formula, space group, theory, remark, "E_mix (ref. CuBSe2 and AgBSe2, both C2/m) [meV/atom]"
CuAgB2Se4, "P-1, no. 2", PET-OMat-S (machine-learned potential), doubtful: the cell and its end members may not have kept one structure, 2.551